Simulation summary

crystal & symmetry & system & theory & remark & result \\
\hline
CdIn2GeN4 & Pmn21, #31 & - & r2SCAN & - & bulk modulus B_0 150 GPa \\
FeGaSiO5 & Pnma, #62 & - & r2SCAN & - & bulk modulus B_0 149 GPa \\
ErCoSi & Pnma, #62 & - & r2SCAN & 4f moments left out & ferromagnetic stabilization energy relative to the lowest competing magnetic order -27 meV per magnetic atom \\
Ac3Mg3Ni2Zn & P-62m & - & PBEsol & - & formation energy -0.20 eV atom⁻¹ \\
Pt3Ga2Si4 & Imm2, #44 & - & r2SCAN & - & net spin moment 0.00 Bohr magnetons per atom \\
HfTaMn2Co4Sb4 & I-4, #82 & - & r2SCAN & - & formation energy -0.32 eV atom⁻¹ \\
HfFeSn & F-43m & - & r2SCAN & - & bulk modulus B_0 111 GPa \\
PdHf11O24 & P1, #1 & (2 0 1) face & r2SCAN & may be polar & surface energy γ 1.45 J/m2 \\
SrV2O6 & Pbcn, #60 & - & HSE06 & - & calculated E_g^dir 3.53 eV; calculated fundamental gap including spin–orbit effects 3.42 eV \\
Cu10Al11SiO23(OH) & Pm, #6 & - & r²SCAN+U+rVV10 & - & crystallographic density D_x 4.91 g cm⁻³; energy relative to competing phases 39 meV per atom \\
Os2TiSi & Fm-3m, #225 & H at an interstitial site & r2SCAN & - & E_bind (single H interstitial) -1.97 eV; relaxation volume of one H interstitial 2.7 Å³; M_tot(host cell + one H atom) − M_tot(host cell) 0.00 Bohr magnetons \\
AlWO4 & C2/m, #12 & - & HSE06 & - & calculated E_g^dir 2.39 eV; calculated fundamental gap including spin–orbit effects 2.33 eV \\
V3C2 & R-3c, #167 & dilute Cu impurity & r2SCAN & - & dissolution energy of copper 2.61 eV; Cu solution enthalpy at saturation 2.61 eV; relaxation volume of the Cu solute 0.5 Å³; ΔH_sol(saturation) − ΔH_sol(elemental reference) 0.00 eV \\
Cu28SiO4 & P-43m, #215 & (1 0 0) face, slab: large & RPBE & relaxed again to a volume 8% larger than its try's & E_ads(H) from RPBE -0.06 eV; E_ads(Cl) from RPBE -0.98 eV; RPBE adsorption energy difference E_ads(H) − E_ads(Cl) 0.91 eV \\
NiCu2Be2 & P4/mmm, #123 & (1 0 3) face & r2SCAN & - & vacuum work function 4.64 eV \\
Sm3SbO7 & Cmcm & - & r2SCAN & 4f levels left out & calculated band-gap energy 3.57 eV \\
CuGeSiP3 & Cc, #9 & - & r2SCAN & - & formation energy -0.21 eV atom⁻¹ \\
La2BC & C2/m, #12 & (4 0 -1) face & r2SCAN & - & vacuum work function 2.69 eV \\
Mg4Cd10SnTe16 & I-42m, #121 & - & r²SCAN+rVV10 & - & formation energy -0.58 eV atom⁻¹ \\
HfGe2Se2 & P4/nmm, #129 & - & r²SCAN+rVV10 & - & crystallographic density D_x 7.99 g cm⁻³; cohesive energy E_c 4.69 eV atom⁻¹; DOS at E_F 0.143 per eV per atom \\
C4H & P-3m1 & - & r²SCAN+rVV10 & - & net spin moment 0.00 Bohr magnetons per atom \\
Ba(O2)2 & P42/mnm, #136 & - & r2SCAN & - & net spin moment 0.00 Bohr magnetons per atom \\
Cu2BeSiTe4 & I-42m, #121 & H at an interstitial site & the study of a defect (r²SCAN, against HSE06's band edges) & - & ΔH_f of the defect at E_F = E_VBM + E_g/2 in its most favorable growth limit 1.59 eV \\
Sc3RhS6 & Fdd2, #43 & - & r²SCAN+rVV10 & - & net spin moment 0.00 Bohr magnetons per atom \\
FeNiBeSi & F-43m, #216 & - & r2SCAN & - & shear modulus μ 117 GPa; elastic modulus 293 GPa \\
Hf4AsTe7 & P3m1 & - & r2SCAN & - & net spin moment 0.00 Bohr magnetons per atom \\
ScHf4N4 & C2/m & dilute Cu solute & r2SCAN & - & dissolution energy of copper 2.17 eV; Cu solution enthalpy at saturation 2.38 eV; relaxation volume of the Cu solute -1.1 Å³; ΔH_sol(saturation) − ΔH_sol(elemental reference) 0.21 eV \\
NdTaO4 & P21/c, #14 & - & HSE06 & - & formation energy -3.32 eV atom⁻¹ \\
BaRh8Ga6Bi2 & P4/mmm & - & r2SCAN & - & crystallographic density D_x 10.08 g cm⁻³; cohesive energy E_c 4.62 eV atom⁻¹; DOS at E_F 0.299 per eV per atom \\
DyGaO3 & Pnma & (001) surface & r2SCAN & - & surface energy γ 1.59 J/m2 \\
Y2ZrN3 & I4/mmm, #139 & (0 0 1) face, slab: large & r2SCAN & - & hydrogen adsorption energy calculated with the r²SCAN functional -0.43 eV \\
Ge4Re3Te3 & Im-3m, #229 & - & r²SCAN+rVV10 & - & net spin moment 0.00 Bohr magnetons per atom \\